First-principles data

We ran r2SCAN on Na2Pd3Se4 (space group Fddd) (remark: doubtful: it includes the strain energy of another functional's geometry) and found that its formation energy per atom is -0.7 eV atom⁻¹.